Crystal; Space group; System; Theory; Remark; Result
MgZnO2; P-4m2, no. 115; neutral antisite Mg on the Zn sublattice, 32-atom supercell, referenced to the pure elements; optB88-vdW; doubtful: it includes the strain energy of another functional's geometry; E_f -2.30 eV
orthorhombic platinum silicide; -; Ge incorporated on the Si sublattice, dopant: Ge, 25%; PBEsol; -; DOS near E_F (about ±0.4 eV) 0.246 states/eV per atom
ZrTa2Ga9; C2/m, no. 12; -; SCAN; -; calculated band gap 0.00 eV
MnFeNi; P3m1, no. 156; -; PBEsol; -; "a 2.427 Å; c lattice constant 5.983 Å; crystal density 9.220 g/cc; average nearest-neighbor distance ⟨d_NN⟩ 2.369 Å; smallest interatomic separation 2.340 Å"
Sb4Se3Te3; -; sheet; HSEsol; -; "calculated maximum gap around the Fermi energy 0.925 eV; calculated occupied-unoccupied gap 0.925 eV"
Cu3Zn3P4; P-43m, no. 215; S incorporated on the P sublattice, dopant: S, 6.25%; PBE; -; "a 5.530 Å; average of the 6 shortest interatomic distances from the doping site 2.479 Å; change in average atomic volume 0.336 %"
CaPd3O4; Pm-3n, no. 223; neutral missing Ca atom, supercell size: 32 atoms; r2SCAN; -; DOS near E_F (about ±0.4 eV) 0.259 states/eV per atom
TaWMoRu; F-43m, no. 216; Au incorporated on the Ru sublattice, substituted fraction x = 1/8; PBEsol; -; DOS near E_F (about ±0.4 eV) 0.758 states/eV per atom
W2MoN3(11-20); P-6m2, no. 187; 5.7 Å thick film; PBE; doubtful: it includes the strain energy of another functional's geometry; specific surface energy 1.88 J/m^2
NaLaHfZrO6; Cm, no. 8; -; PBEsol; -; calculated band gap 3.94 eV
SnPtSSe3; P3m1, no. 156; neutral missing S atom, supercell size: 24 atoms; vdW-DF-cx; -; DOS near E_F (about ±0.4 eV) 0.196 states/eV per atom
HfZr3C4; Cmmm, no. 65; Mo incorporated on the Hf sublattice, 1-in-4 doping, with -2.4% equibiaxial strain parallel to (110); PBE; -; DOS near E_F (about ±0.4 eV) 0.220 states/eV per atom